Calculated properties

| formula | space group | system | functional | B nearest-neighbour distance at the dislocation core (q = 0) [Å] | q_Löwdin(B) at the dislocation core, defect charge q = 0 [e] | Hirshfeld moment on the B atom at the dislocation core (q = 0) [μ_B] | lowest-energy site to core center distance (q = 0) [Å] | excess Voronoi volume, in the undecorated dislocation core, of the lowest-energy site for defect charge 0 [%] |
|---|---|---|---|---|---|---|---|---|
| SiC (silicon carbide) | F4̄3m | boron on the carbon sublattice at the C-core 90° Shockley partial dislocation, Burgers vector 1/6⟨112⟩, line along ⟨110⟩, glide plane (111), core structure: glide set, with the double-period reconstruction, one defect per 12.3 Å of line | r2SCAN | 1.63 | -0.53 | 0.24 | 0.7 | -4.4 |